Computed values

| compound | symmetry | case | functional | remark | result | experiment |
|---|---|---|---|---|---|---|
| MgO | Ibam | - | CAM-B3LYP | - | calculated largest eigenvalue gap in the neighborhood of the Fermi level 8.013 eV; calculated HOMO-LUMO energy gap ΔEHL 8.013 eV | MgO (rocksalt, Fm-3m): band gap 7.5 eV (direct) |
| Rh5Mo3 | Amm2 | neutral Rh on the Mo site (site 3 of 3), 32-atom supercell, Rh-rich conditions | r²SCAN+rVV10 | - | energy of formation -0.4 eV | - |
| RhIr5 | Amm2 | - | DFT-LDA | - | density of electronic states g(E) within roughly 0.4 eV on either side of the Fermi level 1.256 states/eV per atom | - |
| BaHBrCl | Pm | - | rSCAN | doubtful | mh* (harmonic average over directions) 1.118 m₀ | - |
| Sc5Se4S | I4/m | - | PET-MAD-S 1.6 (machine-learned potential) | - | bulk modulus 89 GPa | - |
| Pt6Co5Mo | Immm | (0 0 1) face, 11.3 Å thin film | GGA-PBEsol | - | magnetic moment 0.7 μ_B/atom | - |
| PtSrH4 | Immm | neutral H-site vacancy, 36-atom supercell | GGA-PBEsol | - | largest atomic spin magnetic moment 0.283 μB | - |
| NiPt3Ti4Ge4 | P-4m2 | Ge-site B (4-fold site), 12.5% B substitution | r²SCAN | - | calculated largest eigenvalue gap in the neighborhood of the Fermi level 0.713 eV; calculated HOMO-LUMO energy gap ΔEHL 0.000 eV | - |
| In3Pt12Zr | P4/mmm | In-site Ga (site 2 of 2), 1 out of 6 | SOGGA | - | density of electronic states g(E) within roughly 0.4 eV on either side of the Fermi level 0.557 states/eV per atom | - |
| Mo7Ti | R-3m | neutral Ti on the Mo site (site 2 of 3), 32-atom supercell | r²SCAN | - | density of electronic states g(E) within roughly 0.4 eV on either side of the Fermi level 0.564 states/eV per atom | - |
| In2CuMn | P4/mmm | - | r²SCAN | - | C13 58.90 GPa; C33 80.39 GPa; C44 27.59 GPa; largest atomic spin magnetic moment 3.879 μB; ΔH_mix relative to MnIn (P4/mmm) and CuIn (P4/mmm) -21.91 meV atom⁻¹; Poisson's ratio (Hill) 0.334 | - |
| AgCuAu2S8 | P2 | - | HSE | doubtful: two programs disagree under PBEsol | index of refraction n for 589 nm light 3.383 | - |
| WO2 | Fm-3m | Sc substituting for W, 1 in 8 | SCAN+rVV10 | - | substitution energy -7.6 eV | - |
| FeY2C2 | C2/m | - | v2-sregTM | - | density of electronic states g(E) within roughly 0.2 eV on either side of the Fermi level 0.590 states/eV per atom; degree of spin polarisation around EF 4.90 %; largest atomic spin magnetic moment 1.003 μB | - |
| L12 InPt3 | Pm-3m | - | AM05+SOC | - | density of electronic states g(E) within roughly 0.4 eV on either side of the Fermi level 0.711 states/eV per atom | - |
| IrNbTaTi | F-43m | (1 1 0) face, 11.2 Å thin film | GGA-PBEsol | - | density of electronic states g(E) within roughly 0.2 eV on either side of the Fermi level 0.967 states/eV per atom | - |
| Li2TeF6 | P-31m | (10-10) face, 13.1 Å thin film | GGA-PBEsol | - | CBM depth below vacuum 2.3 eV | - |
| Ga2Al6N7P | P3m1 | neutral Al vacancy (site 5 of 6), 48-atom cell | SG4 | - | density of electronic states g(E) within roughly 0.4 eV on either side of the Fermi level 0.071 states/eV per atom | - |
| Ga2RuCa | R-3m | - | GGA-PBEsol | - | formation energy from the elements -0.3 eV per atom | - |
| Al2In4N5As | Cm | Al-site Zn (4-fold site), 1 out of 6 | HSE | - | density of electronic states g(E) within roughly 0.4 eV on either side of the Fermi level 0.028 states/eV per atom | - |
| PtV2Si2 | P4/mbm | - | SevenNet-l3i5 (machine-learned potential) | - | formation energy from the elements -0.5 eV per atom | - |
| Sr12SiGe3O4 | Pm | - | GGA-PBEsol | doubtful: the gap is so narrow that the bands may be inverted | average electron effective mass 0.12 m₀ | - |
| Pt2Ti2Mg | P4/mbm | - | r²SCAN | - | unit-cell parameter a 7.417 angstrom; unit cell dimension c 3.065 angstrom | - |
| Y2CF2 | - | (11-20) film, about 7 Å thick (on the ordered crystal's own axes), with Sc for the outermost Y | HSEsol | - | CBM depth below vacuum 1.8 eV | - |